Simulation summary

At the HISS level, interstitial H near the interface of amorphous La2O3 on amorphous HfO2 (0.7 Å into the amorphous La2O3 from interface 1, bonded to 1 O at charge +1, bonded to 1 Hf + 2 La at charge -1) (remark: one site in one model; not converged with the cell's size; its depth differs with its charge; the same calculation in HSE06 missed its lab check) shows a Fermi level above the amorphous La2O3 VBM at which charge states +1 and -1 have equal formation energy of 3.33 eV.

At the HISS level, O-deficient site (V_O) with added F close to the a-La2O3/a-SiO2 interface (2.4 Å into the amorphous La2O3 from interface 1) (remark: one site in one model; the glass itself may hold the carrier; includes a wider rearrangement of the stack; the same calculation in HSE06 missed its lab check) shows a Fermi level above the amorphous La2O3 VBM at which charge states 0 and -1 have equal formation energy of 4.78 eV.